[DFT-PBE] Ti2SeTe3 in P-3m1, no. 164 (remark: doubtful: it includes the strain energy of another functional's geometry): formation energy = -0.70 eV per atom
[r2SCAN+D3(BJ)] InTe in P63/mmc (remark: doubtful: it includes the strain energy of another functional's geometry): formation energy = -0.45 eV per atom [expt.: InTe (I4/mcm): formation enthalpy = -17.2 kcal/mol, or -0.373 eV/atom (298 K)]
[PBE+U] YCrSeO6 in P-31c, no. 163: formation energy = -2.32 eV per atom
[DFT-PBEsol] ZrSnGe2O8 in Cmmm, no. 65: formation energy = -2.13 eV per atom
[PBE+U] AgNiTi2F11 in C2/m, no. 12: formation energy = -3.09 eV per atom
[DFT (LDA)] Ge2InGaTe5 in P3m1: formation energy = -0.14 eV per atom
[MS2] HfNbV2O8 in C2/m, no. 12, in the ferromagnetic phase (remark: doubtful: it includes the strain energy of another functional's geometry): formation energy = -2.91 eV per atom
[DFT (LDA)] YScInN3 in P3m1: formation energy = -1.44 eV per atom